Q: What does transition-state theory on HSE06-D3(BJ)//r2SCAN+rVV10 (no better than guessing on published processes) give for the initial uptake of MoF6 with no inhibitor on Ge(100)-(2×1), with one H on each dimer atom versus amorphous Si3N4 with 4.3 NH2 and 4.3 NH per nm² (precursor at 10 Pa) (remark: r2SCAN+rVV10 missed its lab check on sticking probabilities; first steps on ideal surfaces, not a film's selectivity; one patch of a glass that a learned potential made; the limits are for a further step that takes 1 s or no time; the slab has a lower form; this approach missed its lab check on selectivity; uptake on H-terminated Ge may be too low)?
A: The lower limit on log10 of the uptake rate on H-terminated Ge normalized to that on Si$_3$N$_4$ at 250 °C is -11.6, the lower limit on log10 of the uptake rate on H-terminated Ge normalized to that on Si$_3$N$_4$ at 400 °C is -8.7, the lower limit on log10 of the uptake rate on H-terminated Ge normalized to that on Si$_3$N$_4$ at 550 °C is -6.8, the upper limit on the base-10 logarithm of the ratio of precursor uptake rates on hydrogen-passivated germanium versus Si$_3$N$_4$ at 250 °C is -7.1, the upper limit on the base-10 logarithm of the ratio of precursor uptake rates on hydrogen-passivated germanium versus Si$_3$N$_4$ at 400 °C is -5.1 and the upper limit on the base-10 logarithm of the ratio of precursor uptake rates on hydrogen-passivated germanium versus Si$_3$N$_4$ at 550 °C is -3.9.